Computed values

With HISS, we obtain for the Mo_Ta defect in 2H-TaS2 (space group P63/mmc, #194) (1 in 8) (remark: doubtful: the cells may differ in a second way, such as a distortion that only some of them made, so their differences needn't come from the stated change) a density of states within about 0.4 eV of the Fermi level of 0.409 states/eV per atom.

Calculations on the Ir_Ga^{0} defect in Sc3Ir2Ga3 (space group P31m, #157) (24-atom cell) with GGA-PBEsol yield a density of states within about 0.4 eV of the Fermi level of 0.635 states/eV per atom.

Calculations on the Bi_Zn defect in Ti2ZnN (space group P63/mmc, #194) (1 in 8) with SCAN+rVV10 yield a density of states within about 0.4 eV of the Fermi level of 0.440 states/eV per atom.

With r²SCAN+D3(BJ), we obtain for the Ga_Nb defect in AlB2-type NbB2 (space group P6/mmm, #191) (12.5% Ga) a density of states within about 0.4 eV of the Fermi level of 0.342 states/eV per atom.

Calculations on a neutral Ga-on-Au antisite in TiAuZnGa (space group Pmmm) (32-atom cell) with HISS yield a density of states within about 0.4 eV of the Fermi level of 0.402 states/eV per atom.

With r2SCAN meta-GGA, we obtain for LaZn2GeC (space group Cmcm, #63) a density of states within about 0.4 eV of the Fermi level of 0.382 states/eV per atom.

With r2SCAN meta-GGA, we obtain for the Sn_Ge defect in FeGe2 (space group I4/mcm, #140) (1 in 16) a density of states within about 0.4 eV of the Fermi level of 0.397 states/eV per atom, a spin polarisation near the Fermi level of -5.58 %, a net spin moment of the cell of 14.53 μB and a largest spin moment on one atom of 2.161 μB.

With BLYP, we obtain for Ti5Ir3 (space group P63/mcm, #193) a density of states within about 0.4 eV of the Fermi level of 1.069 states/eV per atom.

Calculations on the Ni_Pd defect (site 2 of 3) in Ba2Pd4SnSb3 (space group C222, #21) (1 in 12) with GGA-PBEsol yield a density of states within about 0.4 eV of the Fermi level of 0.528 states/eV per atom.

Calculations on Hf4AuGaN2 (space group P-6m2, #187) with v2-sregTM yield a density of states within about 0.4 eV of the Fermi level of 0.375 states/eV per atom.

Calculations on ZrCr6Ge6 (space group P6/mmm, #191) with GGA-PBEsol yield a density of states within about 0.4 eV of the Fermi level of 0.839 states/eV per atom, a shear modulus (Hill average) of 118.3 GPa, a Young's modulus (Hill average) of 295.0 GPa, an elastic constant C11 of 351.0 GPa, an elastic constant C12 of 115.9 GPa and an elastic constant C13 of 100.2 GPa.

With r2SCAN meta-GGA, we obtain for a neutral Nb vacancy (next to 1 C and 5 N) in TiNbCN (space group P4mm) (32-atom cell) a density of states within about 0.4 eV of the Fermi level of 0.346 states/eV per atom.

With r2SCAN meta-GGA, we obtain for the C_i^{0} defect in Mg4Au3Bi (space group R-3m, #166) (32-atom cell) a density of states within about 0.4 eV of the Fermi level of 0.246 states/eV per atom.

Calculations on La4Si2Sb (space group I-42d, #122) with r2SCAN meta-GGA yield a density of states within about 0.4 eV of the Fermi level of 0.697 states/eV per atom.

Calculations on Pt substituting for Al (site 2 of 2) in Al4Zr2C5 (space group R-3m) (6.25% Pt) with r2SCAN meta-GGA yield a density of states within about 0.4 eV of the Fermi level of 0.172 states/eV per atom.

With DFT-LDA, we obtain for Co5Se8 (space group F-43m, #216) a density of states within about 0.4 eV of the Fermi level of 0.732 states/eV per atom.

With GGA-PBEsol, we obtain for K2LaRuO6 (space group Fm-3m, #225) a density of states within about 0.4 eV of the Fermi level of 0.469 states/eV per atom.

With GGA-PBEsol, we obtain for Fe substituting for Ni in ScRhNiZn (space group F-43m) (1 in 8) a density of states within about 0.4 eV of the Fermi level of 0.452 states/eV per atom.

Calculations on MgTaRu2 (space group Fm-3m, #225) with AM05 yield a density of states within about 0.4 eV of the Fermi level of 0.741 states/eV per atom.

Calculations on the W_Nb defect in NbVSb4 (space group Cm, #8) (1 in 6) with HISS yield a density of states within about 0.4 eV of the Fermi level of 0.203 states/eV per atom.

Calculations on the Ar_i^{0} defect in Ba2Sr2Pd (space group P4/mmm, #123) (30-atom cell) with GGA-PBEsol yield a density of states within about 0.4 eV of the Fermi level of 0.859 states/eV per atom.

Calculations on Sn substituting for Ti in L12 TiPt3 (space group Pm-3m) (12.5% Sn) with HSE06 hybrid DFT yield a density of states within about 0.4 eV of the Fermi level of 0.295 states/eV per atom.

Calculations on the Vac_Sr^{0} defect in NaSrRu2O6 (space group Pmc21, #26) (40-atom cell) with r2SCAN meta-GGA (remark: doubtful) yield a density of states within about 0.4 eV of the Fermi level of 0.351 states/eV per atom, a spin polarisation near the Fermi level of 37.44 % and a net spin moment of the cell of 19.68 μB.

Calculations on Mg14GaSn (space group P-6m2) with SCAN yield a density of states within about 0.4 eV of the Fermi level of 0.399 states/eV per atom.

Calculations on the Vac_Al^{0} defect in MgPt2Al (space group I4/mmm, #139) (32-atom cell) with r2SCAN meta-GGA yield a density of states within about 0.4 eV of the Fermi level of 0.213 states/eV per atom.

Calculations on CoRh7Al8 (space group I4/mmm, #139) (close pair) with optB88-vdW yield a density of states within about 0.4 eV of the Fermi level of 0.363 states/eV per atom.

With optB88-vdW, we obtain for ZrPdTe4 (space group P-3m1, #164) a density of states within about 0.4 eV of the Fermi level of 0.453 states/eV per atom.

With HSE06 hybrid DFT, we obtain for Na substituting for Sn in A15 Nb3Sn (space group Pm-3n) (25% Na) a density of states within about 0.4 eV of the Fermi level of 0.884 states/eV per atom.

With r2SCAN meta-GGA, we obtain for V2MnSn5Si (space group C2, #5) (remark: doubtful) a density of states within about 0.4 eV of the Fermi level of 0.484 states/eV per atom, a spin polarisation near the Fermi level of -17.92 % and a largest spin moment on one atom of 3.473 μB.

Calculations on the In_Ag defect (6-fold site) in Zr3Ag3S8 (space group R-3m, #166) (1 in 6) with TM yield a density of states within about 0.4 eV of the Fermi level of 0.070 states/eV per atom.

Calculations on the Nb_i^{0} defect in Nb2AuC (space group R-3m, #166) (28-atom cell) with r²SCAN+SOC yield a density of states within about 0.4 eV of the Fermi level of 0.479 states/eV per atom.

With vdW-DF2, we obtain for the Sb_Ge defect in L21 MnCo2Ge (1 in 8) a density of states within about 0.4 eV of the Fermi level of 0.417 states/eV per atom, a spin polarisation near the Fermi level of 48.79 %, a net spin moment of the cell of 41 μB and a largest spin moment on one atom of 3.044 μB.